Formula; Case; Theory; Remark; Result
low-k organosilicate glass (SiCOH) with a 1:1 CH3:Si ratio (Si22C22O33H66 supercell); reaction Si-O + HCl → Si-Cl + H-O of one molecule with one Si-O bond, in the transition state, for a 1.61 Å bond chosen as representative, where the Si under attack is bound to 3 O and 1 C and the departing O to 2 Si at 149° to the bond; r2SCAN+rVV10; the glass is a bond-switching model; "QTAIM charge of the attacked Si center 3.05 e; Bader charge of the leaving oxygen -1.51 e; atoms-in-molecules (AIM) net charge of the molecule's chlorine -0.75 e; partial charge (Bader) on the transferred H 0.65 e"
porous organosilicate glass (SiCOH) with two methyl groups to three Si (modelled as Si27C18O45H54); reaction Si-CH3 + NH3 → Si-NH2 + CH4 of one molecule with one Si-CH3 bond, at one 1.84 Å bond picked for a low transition state and for a low product, with the attacked Si bonded to 3 O and 1 C, and the leaving C to 3 H and 1 Si at angles of 111°, 111° and 111° to the bond, before the molecule comes; r2SCAN+rVV10; the glass is a bond-switching model; "QTAIM charge of the attacked Si center 3.15 e; Bader charge of the leaving carbon -0.77 e"
hydrogenated amorphous SiCN with 39 atomic percent hydrogen (simulated as Si36N22C28H54); reaction Si-C + CH3OH → Si-OCH3 + H-C of one molecule with one Si-C bond, prior to the molecule's approach to one 1.89 Å bond taken as typical, where the attacked silicon bonds to 3 N and 1 C and the departing carbon to 2 H and 2 Si, making angles of 107°, 110° and 115° with the bond; r2SCAN+rVV10; the glass is a bond-switching model; "QTAIM charge of the attacked Si center 3.00 e; Bader charge of the leaving carbon -1.45 e"
hydrogenated amorphous silicon, with 10% H (modelled as H12Si108); reaction Si-H + H2O → Si-OH + H2 of one molecule with one Si-H bond, at one 1.49 Å bond picked as typical, with the attacked Si bonded to H at 1.49, H at 1.49, Si at 2.34 and Si at 2.36 Å, and the leaving H to 1 Si, with the molecule beside it, before it reacts; r2SCAN+rVV10; a learned potential made the glass; "QTAIM charge of the attacked Si center 1.23 e; Bader charge of the leaving hydrogen -0.64 e; atoms-in-molecules (AIM) net charge of the molecule's oxygen -1.28 e; partial charge (Bader) on the transferred H 0.61 e"
a-SiN:H with 20 at.% H (Si44N62H26 model); reaction Si-N + CH3OH → Si-OCH3 + H-N of one molecule with one Si-N bond, at one 1.74 Å bond picked as typical, with the attacked Si bonded to 1 H and 3 N, and the leaving N to 3 Si at angles of 111° and 126° to the bond, with the molecule beside it, before it reacts; r2SCAN+rVV10; the glass is a bond-switching model; "QTAIM charge of the attacked Si center 3.01 e; Bader charge of the leaving nitrogen -2.32 e; atoms-in-molecules (AIM) net charge of the molecule's oxygen -1.22 e; partial charge (Bader) on the transferred H 0.64 e"
non-crystalline Si2N2O; reaction Si-N + NH3 → Si-NH2 + H-N of one molecule with one Si-N bond, at one 1.76 Å bond picked for a low transition state, with the attacked Si bonded to 2 O and 2 N, and the leaving N to 3 Si at angles of 116° and 130° to the bond, in the product; r2SCAN+rVV10; a learned potential made the glass; "QTAIM charge of the attacked Si center 3.20 e; Bader charge of the leaving nitrogen -2.08 e; atoms-in-molecules (AIM) net charge of the molecule's nitrogen -1.66 e; partial charge (Bader) on the transferred H 0.50 e"
a-SiC:H with 42 at.% H (modeled as Si40C44H60); reaction Si-Si + NH3 → Si-NH2 + H-Si of one molecule with one Si-Si bond, at one 2.39 Å bond picked for a low transition state, with the attacked Si bonded to 2 C and 2 Si, and the leaving Si to 1 H, 2 C and 1 Si at angles of 98°, 116° and 116° to the bond, in the product; r2SCAN+rVV10; the glass is a bond-switching model; "QTAIM charge of the attacked Si center 2.38 e; Bader charge of the leaving silicon 2.72 e; atoms-in-molecules (AIM) net charge of the molecule's nitrogen -1.57 e; partial charge (Bader) on the transferred H -0.68 e"
Si28B24N54C8H10 model of amorphous SiBCN with 8 at.% hydrogen; reaction Si-C + NH3 → Si-NH2 + H-C of one molecule with one Si-C bond, transition state of attack on Si bonded to 3 N and 1 C, at one 1.93 Å bond chosen for a low-energy TS, the leaving C linked to 2 B and 2 Si with angles of 95°, 112° and 129° to that bond; r2SCAN+rVV10; the glass is a bond-switching model; "QTAIM charge of the attacked Si center 3.09 e; Bader charge of the leaving carbon -2.45 e; atoms-in-molecules (AIM) net charge of the molecule's nitrogen -1.55 e; partial charge (Bader) on the transferred H 0.47 e"